Calculated properties

Within PET-MAD-S 1.6 (machine-learned potential), Hf1 N6 Nb5 in P-6m2 is found to have an E_f of -1.43 eV/atom.
Within GGA-PBEsol, Ge2 Hf1 O6 Ti1 in I4mm is found to have an E_f of -2.28 eV/atom.
Ga1 In1 S2 in P-6m2 was studied in PBE+D3, where its E_f equals -0.67 eV/atom.
Within MACE-MPA-0+D3(BJ) (machine-learned potential), GaN5O14 in I-4 is found to have an E_f of -0.65 eV/atom.
Within DFT-LDA, BiSb3Te6 in R3m is found to have an E_f of -0.14 eV/atom.
Within SevenNet-l3i5 (machine-learned potential), Ge1 O3 Sn1 in Amm2 is found to have an E_f of -1.21 eV/atom.
CsSb2 in Fd-3m was studied in PBEsol+D3(BJ) (remark: doubtful: it includes the strain energy of another functional's geometry), where its E_f equals -0.31 eV/atom.
AuMnSb in I-4m2 was studied in LAK, where its E_f equals -0.18 eV/atom.
Within GGA-PBE, Cr2 Mo1 N4 W1 in P3m1 (remark: doubtful: it includes the strain energy of another functional's geometry) is found to have an E_f of -0.40 eV/atom.
Within PBE+U, Fe1 Mn4 O8 V1 in C2/m is found to have an E_f of -2.07 eV/atom.
Within r²SCAN, Cd6 S7 Zn1 in I-4m2 (remark: doubtful: it includes the strain energy of another functional's geometry) is found to have an E_f of -0.80 eV/atom.
Within SevenNet-l3i5 (machine-learned potential), O3 Sc1 Y1 in P3m1 is found to have an E_f of -3.44 eV/atom.
Co2 Fe1 Ni3 in P4mm was studied in MACE-MPA-0 (machine-learned potential), where its E_f equals 0.00 eV/atom.
B3 Ca1 Cr1 O7 in Cmme was studied in PBE+U, where its E_f equals -2.92 eV/atom.
Within GGA-PBEsol, Rb4 S4 W1 in P-43m is found to have an E_f of -0.78 eV/atom.
Within PBE+U, KPtFeF5 in Imma is found to have an E_f of -2.27 eV/atom.
Within r²SCAN+SOC, Na2MgCd in P63/mmc is found to have an E_f of 0.01 eV/atom.
Within DFT-LDA, Ge5 S2 Se3 in C2/m (remark: doubtful: it includes the strain energy of another functional's geometry) is found to have an E_f of -0.26 eV/atom.
Ba1 Cr2 O7 V1 in Pmmn was studied in PBE+U, where its E_f equals -2.34 eV/atom.
Within GGA-PBEsol, Al12 Nb1 Ta2 W1 in Pmmm is found to have an E_f of -0.30 eV/atom.
Within DFT-LDA, Cl2 Ti1 in Fm-3m (remark: doubtful: it includes the strain energy of another functional's geometry) is found to have an E_f of -1.44 eV/atom. When Cl2 Ti1 (P-3m1) is measured, the formation enthalpy is -515.5 kJ/mol (298.15 K).
Al1 La1 Si1 in I41md was studied in GGA-PBE, where its E_f equals -0.68 eV/atom.
cubic Laves phase SrPd2 in Fd-3m was studied in PET-MAD-S 1.6 (machine-learned potential), where its E_f equals -0.68 eV/atom.
Hf1 Nb1 Si2 in Pmmn was studied in PET-OMAD-S (machine-learned potential), where its E_f equals -0.51 eV/atom.
Within optB86b-vdW, Al1 Bi3 O6 in R3 (remark: doubtful: it includes the strain energy of another functional's geometry) is found to have an E_f of -1.75 eV/atom.
Within GGA-PBE, Cd3 S2 Se2 Zn1 in Pm is found to have an E_f of -0.63 eV/atom.
Within PW91, O6 Pb2 Sn1 Ti1 in P4/mmm (remark: doubtful: it includes the strain energy of another functional's geometry) is found to have an E_f of -1.84 eV/atom.
spinel MnTi2O4 was studied in PBE+U, where its E_f equals -2.93 eV/atom.
rock-salt InN in Fm-3m was studied in PET-OMat-S (machine-learned potential), where its E_f equals 0.25 eV/atom. Experiment gives InN (P63mc) a formation enthalpy of -4.2 kcal/mol, or -0.0911 eV/atom (298 K).
Within PET-MAD-S 1.6 (machine-learned potential), Ge1 Si3 Ti4 in P2/m is found to have an E_f of -0.52 eV/atom.
ilmenite CdSnO3 in R-3 was studied in GGA-PBE, where its E_f equals -1.43 eV/atom.
Al1 Ga2 O6 Sc1 in R3 was studied in MACE-MPA-0 (machine-learned potential), where its E_f equals -2.67 eV/atom.